DFT results

Formula & System & Functional & Remark & Result \\
\hline
protonolysis reaction NbH$_{3}$Cl$_{2}$(g) + H$_{2}$(g) → NbH$_{4}$Cl(g) + HCl(g) & - & ωB97X-D3(BJ) & - & entropy change of the reaction at 298 K and 1 bar 32.6 J/(mol K); ZPE contribution to the enthalpy of reaction 1.9 kJ mol⁻¹ \\
gas-phase abstraction reaction between V(N(CH$_{3}$)$_{2}$)4 and CH$_{3}$ producing V(CH$_{3}$NCH$_{2}$)(N(CH$_{3}$)$_{2}$)3 plus CH$_{4}$ & - & ωB97X-D3(BJ) & a ground state's spin is unsure & entropy change of the reaction at 298 K and 1 bar 20.0 J/(mol K); ZPE contribution to the enthalpy of reaction 5.3 kJ mol⁻¹ \\
gas-phase reaction Hf(N(CH3)2)4 + SiH3NHSiH3 → Hf(N(SiH3)2)(N(CH3)2)3 + HN(CH3)2 & second reactant: a molecular model of an imide bridge; surface modeled: silicon nitride & ωB97X-D3(BJ) & - & entropy change of the reaction at 298 K and 1 bar -12.3 J/(mol K) \\
gas-phase reaction Zr(N(CH3)2)4 + SiH3NHSiH3 → Zr(N(SiH3)2)(N(CH3)2)3 + HN(CH3)2 & second reactant: a molecular model of an imide bridge; surface modeled: silicon nitride & ωB97X-D3(BJ) & - & entropy change of the reaction at 298 K and 1 bar -13.9 J/(mol K) \\
protonolysis reaction ZrCl$_{2}$F$_{2}$(g) + HF(g) → ZrClF$_{3}$(g) + HCl(g) & - & ωB97X-D3(BJ) & - & entropy change of the reaction at 298 K and 1 bar -0.7 J/(mol K); ZPE contribution to the enthalpy of reaction -4.5 kJ mol⁻¹ \\
gas-phase silylation Co(Me-amd)2 + Si2H6 → Co(Me-amd)(SiH3) + SiH3N(C(CH3)(NCH3))(CH3) & Me-amd: N,N'-dimethylacetamidinate & ωB97X-D3(BJ) & - & entropy change of the reaction at 298 K and 1 bar 34.9 J/(mol K); ZPE contribution to the enthalpy of reaction 4.8 kJ mol⁻¹ \\
gas-phase ligand exchange Rh(CH2CHCH2)3 + Al(N(CH3)2)3 → Rh(CH2CHCH2)2(N(CH3)2) + Al(CH2CHCH2)(N(CH3)2)2 & - & ωB97X-D3(BJ) & - & entropy change of the reaction at 298 K and 1 bar 37.7 J/(mol K); ZPE contribution to the enthalpy of reaction -5.3 kJ mol⁻¹ \\
gas-phase ligand exchange NiCl2 + Si(CH3)3(N(CH3)2) → Ni(N(CH3)2)Cl + SiCl(CH3)3 & - & ωB97X-D3(BJ) & - & entropy change of the reaction at 298 K and 1 bar 12.6 J/(mol K); ZPE contribution to the enthalpy of reaction -1.9 kJ mol⁻¹ \\
gas-phase protolysis TaH3Cp2 + CH3C(O)OH → TaH3(CH3C(O)O)Cp + CpH & - & ωB97X-D3(BJ) & - & entropy change of the reaction at 298 K and 1 bar 32.2 J/(mol K); ZPE contribution to the enthalpy of reaction -8.3 kJ mol⁻¹ \\
protonolysis channel of the gas-phase ReCl5 + (CH3)2NNH2 reaction leading to Re(CH3N(CH3)NH)Cl4 + HCl & - & ωB97X-D3(BJ) & - & entropy change of the reaction at 298 K and 1 bar -30.9 J/(mol K); ZPE contribution to the enthalpy of reaction -8.4 kJ mol⁻¹ \\
the gas-phase protolysis TaCp(CO)4 + PH3 → Ta(PH2)(CO)4 + CpH & - & ωB97X-D3(BJ) & - & entropy change of the reaction at 298 K and 1 bar 28.9 J/(mol K); ZPE contribution to the enthalpy of reaction 1.8 kJ mol⁻¹ \\
the gas-phase protolysis TaH3Cp2 + N2H4 → TaH2(NH2NH)Cp2 + H2 & - & ωB97X-D3(BJ) & - & entropy change of the reaction at 298 K and 1 bar -40.2 J/(mol K); ZPE contribution to the enthalpy of reaction -17.3 kJ mol⁻¹ \\